Q: What does PBE give for PdIr [#123]?
A: The compression modulus is 256 GPa.